With PET-OMat-S (machine-learned potential), we obtain for CdNiCoMn (space group F4̄3m) a polycrystalline longitudinal elastic wave velocity v_l of 4.818 km s⁻¹, a transverse sound velocity v_t of the polycrystalline aggregate of 2.388 km s⁻¹ and a Debye temperature (elastic) of 335.1 K.

With hybrid DFT (HSE06), we obtain for Pt₄VTa₃ (space group I4/mmm) a polycrystalline longitudinal elastic wave velocity v_l of 5.040 km s⁻¹, a transverse sound velocity v_t of the polycrystalline aggregate of 2.834 km s⁻¹ and a Debye temperature (elastic) of 376.4 K.

Calculations on Hf3TiRh4Bi4 (space group P-43m) with PET-OMat-S (machine-learned potential) yield a polycrystalline longitudinal elastic wave velocity v_l of 4.133 km s⁻¹, a transverse sound velocity v_t of the polycrystalline aggregate of 2.015 km s⁻¹ and a Debye temperature (elastic) of 241.3 K.

With DFT (r2SCAN), we obtain for Al₃Co₂Si (space group Pn3̄m) a polycrystalline longitudinal elastic wave velocity v_l of 6.976 km s⁻¹, a transverse sound velocity v_t of the polycrystalline aggregate of 3.553 km s⁻¹ and a Debye temperature (elastic) of 490.9 K.

Calculations on Fe₂Mn₂ZrHfP₄ (space group C222) with DFT (PBEsol) yield a polycrystalline longitudinal elastic wave velocity v_l of 6.838 km s⁻¹, a transverse sound velocity v_t of the polycrystalline aggregate of 3.805 km s⁻¹ and a Debye temperature (elastic) of 542.0 K.

Calculations on CaScZnGa (space group F-43m) with MACE-MPA-0 (machine-learned potential) yield a polycrystalline longitudinal elastic wave velocity v_l of 4.838 km s⁻¹, a transverse sound velocity v_t of the polycrystalline aggregate of 2.879 km s⁻¹ and a Debye temperature (elastic) of 342.0 K.

With DFT (PBEsol), we obtain for AlCuCoNb (space group F4̄3m) a polycrystalline longitudinal elastic wave velocity v_l of 5.935 km s⁻¹, a transverse sound velocity v_t of the polycrystalline aggregate of 2.724 km s⁻¹ and a Debye temperature (elastic) of 387.2 K.

Calculations on PtPdEu₂Ge₆ (space group Amm2) with DFT (PBEsol) yield a polycrystalline longitudinal elastic wave velocity v_l of 3.951 km s⁻¹, a transverse sound velocity v_t of the polycrystalline aggregate of 1.946 km s⁻¹ and a Debye temperature (elastic) of 241.3 K.

With PET-OMat-S (machine-learned potential), we obtain for Rb2SBr6 (space group Fm-3m) a polycrystalline longitudinal elastic wave velocity v_l of 2.252 km s⁻¹, a transverse sound velocity v_t of the polycrystalline aggregate of 1.252 km s⁻¹ and a Debye temperature (elastic) of 127.8 K.

Calculations on FeRuTiGe (space group F4̄3m) with WC yield a polycrystalline longitudinal elastic wave velocity v_l of 6.621 km s⁻¹, a transverse sound velocity v_t of the polycrystalline aggregate of 3.612 km s⁻¹ and a Debye temperature (elastic) of 513.1 K.

Calculations on AuSr₂P (space group Fm3̄m) with PET-MAD-S 1.6 (machine-learned potential) yield a polycrystalline longitudinal elastic wave velocity v_l of 3.659 km s⁻¹, a transverse sound velocity v_t of the polycrystalline aggregate of 2.113 km s⁻¹ and a Debye temperature (elastic) of 234.6 K.

Calculations on CoIr₂Ru₂ (space group Immm) with DFT (PBEsol) yield a polycrystalline longitudinal elastic wave velocity v_l of 6.136 km s⁻¹, a transverse sound velocity v_t of the polycrystalline aggregate of 3.571 km s⁻¹ and a Debye temperature (elastic) of 501.0 K.

Calculations on FeCaO₄ (space group I4₁/a) with DFT (PBEsol) yield a polycrystalline longitudinal elastic wave velocity v_l of 5.982 km s⁻¹, a transverse sound velocity v_t of the polycrystalline aggregate of 3.028 km s⁻¹ and a Debye temperature (elastic) of 440.7 K.

Calculations on Mn₃Si (space group Pm3̄n) with hybrid DFT (HSE06) (remark: doubtful) yield a polycrystalline longitudinal elastic wave velocity v_l of 5.378 km s⁻¹, a transverse sound velocity v_t of the polycrystalline aggregate of 3.484 km s⁻¹ and a Debye temperature (elastic) of 456.9 K.

With DFT (PBEsol), we obtain for Al₅As₄Sb (space group Imm2) a polycrystalline longitudinal elastic wave velocity v_l of 5.510 km s⁻¹, a transverse sound velocity v_t of the polycrystalline aggregate of 3.099 km s⁻¹ and a Debye temperature (elastic) of 355.9 K.

With PET-OMAD-S (machine-learned potential), we obtain for AlIn₄Sb₂P₃ (space group Cm) a polycrystalline longitudinal elastic wave velocity v_l of 4.255 km s⁻¹, a transverse sound velocity v_t of the polycrystalline aggregate of 2.275 km s⁻¹ and a Debye temperature (elastic) of 250.4 K.

Calculations on PdCo₂Fe (space group P4mm) with DFT (PBEsol) yield a polycrystalline longitudinal elastic wave velocity v_l of 5.895 km s⁻¹, a transverse sound velocity v_t of the polycrystalline aggregate of 3.085 km s⁻¹ and a Debye temperature (elastic) of 451.2 K.

With DFT (PBEsol), we obtain for InAg₄La (space group Cmmm) a polycrystalline longitudinal elastic wave velocity v_l of 3.879 km s⁻¹, a transverse sound velocity v_t of the polycrystalline aggregate of 1.959 km s⁻¹ and a Debye temperature (elastic) of 236.4 K.

With DFT (PBEsol), we obtain for Ga₆P₃SbAs₂ (space group Cm) a polycrystalline longitudinal elastic wave velocity v_l of 5.172 km s⁻¹, a transverse sound velocity v_t of the polycrystalline aggregate of 3.002 km s⁻¹ and a Debye temperature (elastic) of 352.9 K.

With PET-OMat-S (machine-learned potential), we obtain for SnCoFeCr (space group F4̄3m) a polycrystalline longitudinal elastic wave velocity v_l of 4.699 km s⁻¹, a transverse sound velocity v_t of the polycrystalline aggregate of 2.090 km s⁻¹ and a Debye temperature (elastic) of 291.2 K.

Calculations on Y3MgPt4Sb4 (space group P-43m) with DFT (r2SCAN) yield a polycrystalline longitudinal elastic wave velocity v_l of 4.264 km s⁻¹, a transverse sound velocity v_t of the polycrystalline aggregate of 2.268 km s⁻¹ and a Debye temperature (elastic) of 264.6 K.

With DFT (PBEsol), we obtain for CoAg₃ (space group I4/mmm) (remark: not the ground state) a polycrystalline longitudinal elastic wave velocity v_l of 4.194 km s⁻¹, a transverse sound velocity v_t of the polycrystalline aggregate of 1.975 km s⁻¹ and a Debye temperature (elastic) of 266.7 K.

Calculations on GaAlY₄Si₄ (space group C2/m) with DFT (PBEsol) yield a polycrystalline longitudinal elastic wave velocity v_l of 6.025 km s⁻¹, a transverse sound velocity v_t of the polycrystalline aggregate of 3.555 km s⁻¹ and a Debye temperature (elastic) of 433.1 K.

Calculations on half-Heusler IrHfAs with DFT (PBEsol) yield a polycrystalline longitudinal elastic wave velocity v_l of 4.449 km s⁻¹, a transverse sound velocity v_t of the polycrystalline aggregate of 2.188 km s⁻¹ and a Debye temperature (elastic) of 276.2 K.

With DFT (PBEsol), we obtain for Pt₂Rb₂CsFrH₄ (space group Amm2) a polycrystalline longitudinal elastic wave velocity v_l of 1.994 km s⁻¹, a transverse sound velocity v_t of the polycrystalline aggregate of 1.021 km s⁻¹ and a Debye temperature (elastic) of 118.0 K.

Calculations on NbCu5 (space group F-43m) with MACE-MPA-0 (machine-learned potential) yield a polycrystalline longitudinal elastic wave velocity v_l of 5.074 km s⁻¹, a transverse sound velocity v_t of the polycrystalline aggregate of 2.583 km s⁻¹ and a Debye temperature (elastic) of 365.2 K.

Calculations on CuCoRu₂ (space group R3̄m) with DFT (PBEsol) yield a polycrystalline longitudinal elastic wave velocity v_l of 6.322 km s⁻¹, a transverse sound velocity v_t of the polycrystalline aggregate of 3.477 km s⁻¹ and a Debye temperature (elastic) of 500.7 K.

Calculations on BAl3P3Sb (space group Amm2) with SOGGA yield a polycrystalline longitudinal elastic wave velocity v_l of 6.909 km s⁻¹, a transverse sound velocity v_t of the polycrystalline aggregate of 3.892 km s⁻¹ and a Debye temperature (elastic) of 476.9 K.

Calculations on Ga2Al2B3P7 (space group Imm2) with DFT (r2SCAN) yield a polycrystalline longitudinal elastic wave velocity v_l of 8.285 km s⁻¹, a transverse sound velocity v_t of the polycrystalline aggregate of 5.021 km s⁻¹ and a Debye temperature (elastic) of 651.0 K.

Calculations on B1 CaTe with PET-OMAD-S (machine-learned potential) yield a polycrystalline longitudinal elastic wave velocity v_l of 4.128 km s⁻¹, a transverse sound velocity v_t of the polycrystalline aggregate of 2.395 km s⁻¹ and a Debye temperature (elastic) of 251.5 K.

With DFT (PBEsol), we obtain for Ru₂Nb₂CN (space group Pm) a polycrystalline longitudinal elastic wave velocity v_l of 6.127 km s⁻¹, a transverse sound velocity v_t of the polycrystalline aggregate of 3.079 km s⁻¹ and a Debye temperature (elastic) of 447.3 K.

With DFT (PBEsol), we obtain for AgYBaSTeSe (space group Cmc2₁) a polycrystalline longitudinal elastic wave velocity v_l of 3.832 km s⁻¹, a transverse sound velocity v_t of the polycrystalline aggregate of 2.192 km s⁻¹ and a Debye temperature (elastic) of 243.4 K.